Crystal & Symmetry & System & Functional & Remark & Isotropic ⁷⁵As hyperfine coupling a [MHz] & Axial ⁷⁵As hyperfine coupling b (A∥ = a + 2b) [MHz] \\
\hline
GaAs & - & defect pair of a vacancy on the As sublattice and a Ga antisite on the As site, charge 0, spin 1/2, about C1 symmetry, nucleus: As with 4 Ga at 2.40 to 2.51 Å, 3.8 Å from the atom with the most spin & r2SCAN on HSE06 geometries & the isotropic part lacks core polarization; in a test radical the isotropic part was over 25% off the all-electron value & 85.1 & 19.7 \\
wurtzite GaN & P63mc & As on N's site next to Mg on Ga's site, charge 0, spin 1/2, about C3v symmetry, nucleus: As with 3 Ga at 2.28 to 2.29 Å and 1 Mg at 2.52 Å, part of the defect and with the most spin & DD-PBE0 on HSE06 geometries & the isotropic part lacks core polarization & 92.7 & 202 \\